First-principles data

Q: What does PBE0 give for ordered W0.75Mo0.25Se1.5Te0.5 (space group Pmm2) (+5.4% [010]/[001] shear strain)?
A: The calculated bandgap energy is 1.9 eV.

Task: estimate the rev-vdW-DF2 result for AlB2N3 (space group C2/m) (at 1.5 GPa).
Answer: calculated bandgap energy 2.7 eV